Cd3(BO3)2 (space group Pnnm), carriers: electrons | a thermal average over PBEsol's bands (fitted to HSE06's) | m*_cond (electrons, HSE06 bands) 0.391 m₀
rhombohedral MoSe2 (space group R3m, no. 160), carriers: electrons | a thermal average over PBEsol's bands (fitted to HSE06's, with spin-orbit coupling) | m*_cond (electrons, HSE06 bands) 0.508 m₀